DFT results

r2SCAN predicts that Mg₅Li (P6̄2m) has a c-axis resistivity–mean free path product of 12.87 10⁻¹⁶ Ω m².
r2SCAN gives Mg₂WCu₃ (P4/mmm) a c-axis resistivity–mean free path product of 11.90 10⁻¹⁶ Ω m².
PBEsol predicts that Sr2CaAg (P4mm) has a c-axis resistivity–mean free path product of 19.91 10⁻¹⁶ Ω m².
optB86b-vdW predicts that AgPt (P4/mmm) ((1+1) SL) has a c-axis resistivity–mean free path product of 16.58 10⁻¹⁶ Ω m².
r2SCAN gives Nb₃Mo₂Rh (P4/mmm) a c-axis resistivity–mean free path product of 18.69 10⁻¹⁶ Ω m².
PBEsol predicts that Ga₃NAs₂ (P3m1) has a c-axis resistivity–mean free path product of 135.1 10⁻¹⁶ Ω m².
r2SCAN predicts that Nb₂TaMo₂ (I4/mmm) has a c-axis resistivity–mean free path product of 7.453 10⁻¹⁶ Ω m².
r2SCAN predicts that Y3Ag2In (P4/mmm) has a c-axis resistivity–mean free path product of 18.56 10⁻¹⁶ Ω m².
PBEsol gives LuNi₂B₂C (I4/mmm) (+1% strain applied along the [001] axis) a c-axis resistivity–mean free path product of 9.542 10⁻¹⁶ Ω m², a strain-induced change in total energy of 0.814 meV atom⁻¹ and a uniaxial stress σ (positive in tension) of 2.632 GPa.
PBEsol gives CaCu₂GaSi (I4mm) (in the CaRh₂GaSi lattice) a c-axis resistivity–mean free path product of 9.354 10⁻¹⁶ Ω m².
r2SCAN predicts that Y₃IrAg₂ (P3̄m1) has a c-axis resistivity–mean free path product of 12.67 10⁻¹⁶ Ω m².
r2SCAN gives Ti2SnN (R3m) (remark: doubtful) a c-axis resistivity–mean free path product of 28.41 10⁻¹⁶ Ω m².
r2SCAN predicts that Ti₄InAl (P6̄m2) has a c-axis resistivity–mean free path product of 12.10 10⁻¹⁶ Ω m².
r2SCAN predicts that MoAgNi₂ (I4/mmm) has a c-axis resistivity–mean free path product of 11.39 10⁻¹⁶ Ω m².
r2SCAN predicts that TiWCu (P4/nmm) has a c-axis resistivity–mean free path product of 18.97 10⁻¹⁶ Ω m².
r2SCAN gives MgZrZn (P4/nmm) a c-axis resistivity–mean free path product of 33.96 10⁻¹⁶ Ω m².